First-principles data

AgNiPd2O6 [C2/m] by DFT-r2SCAN → V/N 13.1 Å^3/atom
hexagonal BaNbS₃ [P6₃/mmc] by r2SCAN+rVV10 → V/N 23.2 Å^3/atom
trigonal La₁₀MgTi₇O₃₀ [P3] by DFT-HSE06 → computed band gap 3.80 eV
La2IrGa [P21/m], (10-2) surface by r2SCAN+rVV10 → surface energy 1.01 J m⁻²
monoclinic CaV₂O₆ [C2/m] by DFT-r2SCAN → electron polaron level below the CBM 1.39 eV, self-trapping energy of the electron polaron 0.58 eV, self-trapping energy of a metal- or metalloid-centered electron polaron 0.58 eV
monoclinic Zn₂As₂O₇ [C2/m] by DFT-HSE06 → computed minimum direct energy gap 4.68 eV, computed band gap with SOC 4.21 eV
tetragonal Ag₄SnTe₅ [I-4] by r2SCAN+rVV10 → V/N 31.7 Å^3/atom
La4Ni2Ru [I-42d], (100) surface, no spin by DFT-r2SCAN → vacuum work function 2.47 eV
orthorhombic Li₂BaIn [Pmmn] by DFT-r2SCAN → V/N 30.1 Å^3/atom
monoclinic SrGa₂As₂ [P2/m] by DFT-r2SCAN → clamped-ion permittivity ε_∞ computed with the r2SCAN functional 11.59
AlNbCl8 [Cmcm] by an optimally tuned hybrid (PBE-based, with a spin-orbit correction) → computed optimally tuned hybrid-functional separation between the lowest direct gap and the fundamental gap 0.03 eV
orthorhombic NbPdB [Cmcm], (010) surface plane by RPA, on RPBE's structures → adsorption energy of CO in the random phase approximation -0.82 eV
Y2Cu2Ag [Cmmm], (010) surface by DFT-r2SCAN → surface energy 1.07 J m⁻²
Rb6Si10O23 [Amm2] by DFT-HSE06 → computed band gap 6.27 eV
tetragonal ordered CdSn₀.₅Ge₀.₅P₂ [I-4] by an optimally tuned hybrid with spin-orbit coupling → computed band gap 1.40 eV
monoclinic NbO₂F [Cc] by r2SCAN+rVV10 → net magnetization 0.00 μB/atom
γ-MgH₂ [Pbcn] by r2SCAN+rVV10 → calculated density 1.48 g/cm^3, decomposition energy (negative if stable) -273 meV/atom, cohesive energy (E_coh) 2.44 eV per atom [expt.: MgH2 (P42/mnm): cohesive energy = 2.27 eV per atom; MgH2 (TiO2 type, P42/mnm): density = 1.42 g/cm³]
CaY4Zn5 [P4/mmm] by DFT-r2SCAN → net magnetization 0.00 μB/atom
MgMnTe2 [P-3m1] by DFT-HSE06 → computed band gap 1.28 eV
rhombohedral ordered Hf₀.₅Ti₀.₅N [R-3m] by DFT-PBEsol → shear modulus of elasticity 179 GPa, Young's modulus 444 GPa
In2O(PO4) [P-1] by DFT-r2SCAN → calculated density 5.64 g/cm^3, decomposition energy (negative if stable) -16 meV/atom, cohesive energy (E_coh) 4.90 eV per atom
orthorhombic Ni₂FeO₂(BO₃) [Pbam], neutral missing O atom (VO), O-rich growth conditions by r2SCAN+U → ΔE_f 4.48 eV
La4ZrN4 [R-3m] by DFT-r2SCAN → elongation of the crystal's equilibrium form 1, equilibrium crystal shape (ECS) flatness 1.16, percentage area of the main crystallographic form in the equilibrium habit 49 %, Wulff-shape surface energy Σγ_hkl A_hkl/ΣA_hkl 0.695 J m⁻², formation energy of a 5-nanometer particle -1.302 eV per atom, degree of sphericity of the equilibrium crystal habit 0.87
tetragonal Rh₂ZnGa [P4/mmm], (001) surface plane by DFT-r2SCAN → surface energy 2.10 J m⁻²
ThZr3N [P21], no spin by DFT-r2SCAN → calculated density 8.06 g/cm^3, cohesive energy (E_coh) 6.30 eV per atom, DOS at the Fermi level 0.692 per eV per atom
tetragonal ZrO₂ by derived from HSE06, and from the study of self-trapping (r2SCAN, with the carrier's self-interaction removed), with any spin-orbit correction → computed E_g (incl. any SOC shift) − small electron polaron level depth 4.80 eV
rhombohedral Y₃ScO₆ [R-3] by DFT-HSE06 → E_f -3.73 eV per atom
Ba2Cu2HfSe5 [C2/m], (111) surface by r2SCAN+rVV10 (remark: perhaps lowered by a distortion) → surface energy 0.58 J m⁻²
KAlO2 [Fd-3m] by r2SCAN+rVV10 → energy separation to the next conduction band at the CBM 3.38 eV, minimum splitting between the top two valence bands near the VBM 0.00 eV, lowest hole effective mass in any crystal direction 2.02 m₀, hole effective mass in the heaviest direction 2.02 m₀, absolute VBM offset between spin channels 0.00 eV, separation ΔE between the top valence band and the next lower band at the hole band edge 0.78 eV
Ni3Ti-type HfPt₃, (0001) surface plane, sites: 2 by RPA, on RPBE's structures → adsorption energy of CO in the random phase approximation -1.23 eV
rhombohedral Sr₃Ag₂ [R-3] by DFT-r2SCAN → K_0 22 GPa
corundum-type Mg₄Ta₂O₉ by DFT-HSE06 → computed minimum direct energy gap 6.03 eV, calculated density 6.20 g/cm^3, decomposition energy (negative if stable) -28 meV/atom